When a Ge dangling bond (backed by three Ge) (charge 0; spin moment 1 μB; 1.4 Å into the Ge from the interface; nearest its centre are Ge at 0.0 Å, Ge at 2.5 Å and Ge at 2.5 Å) in a stack of GeO2 on Ge(001) is calculated with PBEsol on HSE06 geometries (remark: atoms' shifts narrowly missed their lab check; one small model of the interface), the defect-induced Ge 2p XPS binding energy shift in the initial-state approximation for the one atom of the higher-valued of 2 types located 4.2 Å from the center of the defect is 0.06 eV and the defect-induced O 1s core-level binding-energy shift without final-state effects, for an individual atom 4.2 Å from the defect centre is 0.02 eV.

We ran PBEsol on HSE06 geometries on a Si dangling bond (backed by two Ge and one O) with added CH3 (charge 0; 1.1 Å into the amorphous SiO2 from the Si0.75Ge0.25/SiO2 interface at the channel's lower face; nearest its centre are C at 0.1 Å, H at 1.1 Å and H at 1.2 Å) in a stack of HfO2/SiO2 on Si0.75Ge0.25(001) strained to Si (remark: atoms' shifts narrowly missed their lab check; one small model of the interface; the alloy is an ordered stand-in) and found that its defect-induced Ge 2p core-level binding-energy shift without final-state effects, for an individual atom 3.6 Å from the defect centre is -0.01 eV, its defect-induced Si 2p core-level binding-energy shift without final-state effects, for an individual atom 3.7 Å from the defect centre is 0.02 eV, its defect-induced O 1s core-level binding-energy shift without final-state effects, for an individual atom 3.7 Å from the defect centre is 0.02 eV, its defect-induced O 1s core-level binding-energy shift without final-state effects, for an individual atom 3.9 Å from the defect centre is 0.01 eV, its defect-induced Si 2p core-level binding-energy shift without final-state effects, for an individual atom 4.0 Å from the defect centre is -0.01 eV and its defect-induced O 1s core-level binding-energy shift without final-state effects, for an individual atom 4.1 Å from the defect centre is 0.00 eV.